Task: estimate the DFT-r2SCAN result for the point defect Ca(C) in 4H-silicon carbide (P63mc) (4H polytype, hexagonal (h) C site, charge -1, 1 unpaired electron, Ca relaxed off the site) (remark: rough, as an atom is too loosely held to be harmonic; its structure depends on the supercell's size).
Answer: minimum principal value of the onsite force-constant tensor Φii of the calcium atom 4.9 eV/Å², on-site force constant of Ca along the intermediate principal axis 17.6 eV/Å² and maximum principal value of the onsite force-constant tensor Φii of the calcium atom 19.9 eV/Å²

Q: What does DFT-HSE06 give for the point defect Ca(Si) in β-silicon nitride (charge state -2) (remark: its small supercell probably lowers the symmetry)?
A: The minimum principal value of the onsite force-constant tensor Φii of the calcium atom is 15.2 eV/Å², the on-site force constant of Ca along the intermediate principal axis is 18.7 eV/Å² and the maximum principal value of the onsite force-constant tensor Φii of the calcium atom is 24.1 eV/Å².

Q: What does DFT-PBEsol give for the point defect Ca(Ge) in germanium (-2 charge state, Ca relaxes to an interstitial-like position next to the vacated site) (remark: its small supercell probably lowers the symmetry; from a small supercell, whose images affect the defect strongly; the host's gap nearly or wholly closes in this functional; rough, as an atom is too loosely held to be harmonic; sensitive to a small gap between the defect's levels)?
A: The minimum principal value of the onsite force-constant tensor Φii of the calcium atom is 2.7 eV/Å², the on-site force constant of Ca along the intermediate principal axis is 3.1 eV/Å² and the maximum principal value of the onsite force-constant tensor Φii of the calcium atom is 8.6 eV/Å².

Q: What does DFT-PBEsol give for the point defect Ca(Ga) in gallium nitride (charge state -1)?
A: The minimum principal value of the onsite force-constant tensor Φii of the calcium atom is 12.8 eV/Å², the on-site force constant of Ca along the intermediate principal axis is 15.1 eV/Å² and the maximum principal value of the onsite force-constant tensor Φii of the calcium atom is 15.1 eV/Å².